compound	case	method	mean Born effective charge of La [e]	mean Born effective charge of Hf [e]	mean Born effective charge of O [e]
monoclinic (P21/c) HfO2 with La on 6.25% of the cation sites and compensating vacancies on 1.56% of the O sites	clamped to the polar phase's (001) plane at 0% biaxial strain, in its own lowest orientation, one quasi-random Hf30La2O63 cell	r2SCAN+rVV10	4.30	5.12	-2.57